adsorbate-free cubic-phase TaN(100) with structural distortion, surface Ta atom (bonded to 5 N, and to Xe of the adsorbate; 0.7 Å below the adsorbate-free surface's top heavy atom) beside reacted XeF2 (split into Xe (on Ta) and 2 × F (on Ta)), coverage 0.65 per nm²; RPBE ΔSCF on r2SCAN+rVV10 geometries (remark: its lab check passed, but had no case like this; the thin slab distorts; the surface is metastable, as it has a lower form; the slab is probably too thin, so it may be 0.4 eV off; other products may be lower); Ta 4f7/2 chemical shift referenced to the substrate's own Ta 4f7/2 line -0.08 eV